rev-vdW-DF2 run on conversion of adsorbed CH₃CC and adsorbed oxygen into adsorbed CH₂CC and adsorbed OH on Mo(321) (remark: this method missed its lab check) finished: barrier height from the separately adsorbed reactants = 1.41 eV
rev-vdW-DF2 run on surface step H₂O* + Cl* → HCl* + OH* on the Al/Ni-terminated (110) face of NiAl (remark: this method missed its lab check; a lower minimum lies just before the saddle) finished: barrier height from the separately adsorbed reactants = 0.80 eV
RPBE//rev-vdW-DF2 run on the reaction Ru(cod)* + O* → Ru* + cyclo[CH(O)CH2CH2CHCHCH2CH2CH]* on Ru(0001), cod: 1,5-cyclooctadiene (remark: the saddle is only one stage's, and another may be higher; the barrier may be too low, as DFT didn't follow the whole path; DFT didn't follow the whole path) finished: barrier height from the separately adsorbed reactants = 2.71 eV
RPBE//rev-vdW-DF2 run on the reaction Al(CH3)2ClI* + Cu* → Al(CH3)ClI* + Cu(CH3)* on Al-terminated θ-CuAl2(001) (remark: the surface itself rearranges; the path may rise further; only an estimate, as no saddle converged) finished: barrier height from the separately adsorbed reactants = 0.43 eV